| Compound | Space group | Theory | Computed bandgap [eV] |
|---|---|---|---|
| C4H6FeO6 | No. 19 | hybrid DFT (HSE06) | 3.7 |
| YRh6In5 | Cmmm | DFT (r2SCAN) | 0.0 |